(100) Ag₂GeS₃ surface (Imm2), 7.6 Å thick layer by mBEEF (remark: doubtful: it includes the strain energy of another functional's geometry) => surface energy γ 0.1 J m⁻²
(110) ordered PbS₀.₈Se₀.₂ surface (I4/m), 13.3 Å thick layer by SCAN+rVV10 => calculated electronic band gap 1.4 eV
HgZn7S7Te (Pm), Cl substituting for S (site 4 of 7), 14.3% Cl by HSE06 => calculated largest energy gap near the Fermi level 0.495 eV, calculated energy gap between occupied and unoccupied states 0.000 eV
Ti4As3 (I-43d), Mn substituting for Ti, 1 in 16 by GGA-PBEsol => electronic density of states near the Fermi level (within about 0.4 eV) 0.769 states/eV per atom, near-E_F spin polarization -1.19 %, total spin moment m_s of the cell 3.266 Bohr magnetons, highest spin magnetic moment among all atomic sites 2.866 Bohr magnetons
GeSe₂ (Fdd2) by r²SCAN => Voigt–Reuss–Hill shear modulus 12.63 GPa, E_VRH 31.20 GPa, isotropic Poisson ratio (VRH) 0.235, longitudinal acoustic velocity (polycrystalline average) 2.836 km s⁻¹, shear sound speed (polycrystalline) 1.669 km s⁻¹, θ_D from elastic constants 181.1 K [lab value: GeSe2 (amorphous): shear modulus = 10 GPa, Young's modulus = 27.5 GPa]
tetragonal SrHfO₃, substitutional Ru on the Sr site, 1-in-6 replacement by DD-PBE0 (remark: doubtful: the run may have ended in a false, metastable or unconverged electronic or spin state) => calculated largest energy gap near the Fermi level 0.917 eV, calculated energy gap between occupied and unoccupied states 0.000 eV [lab value: undoped SrHfO3 (cubic perovskite, Pm-3m): band gap = 6.1 eV]
Mg2NiSi (P63/mmc), (11-20) surface, 8.2 Å film by GGA-PBEsol => surface energy γ 1.2 J m⁻²
CoPdP (P4/nmm), (100) surface, 7.1 Å film by r²SCAN+rVV10 (remark: doubtful) => electronic density of states near the Fermi level (within about 0.2 eV) 0.551 states/eV per atom
KPtO6I (P312), (11-20) surface, 10.4 Å film by HSE06 => E_vac − E_VBM 7.2 eV
ZrV₂SnSe₈ (C2), isolated sheet, 2L by PBEsol+DMFT => max. long-lived d moment (PM state) 1.089 Bohr magnetons, largest instantaneous d-shell magnetic moment 2.021 Bohr magnetons, quasiparticle mass enhancement 1.876
NaGaGeO₄ (I4̄), neutral O self-interstitial, 35-site supercell by HSE06 => maximum displacement of a host atom from its unrelaxed position 0.793 Å
ordered TiMo₄Ge₁.₅Si₁.₅ (P1), neutral vacant Ge site (next to 2 Ge and 8 Mo), 32-site supercell by TM => electronic density of states near the Fermi level (within about 0.4 eV) 0.571 states/eV per atom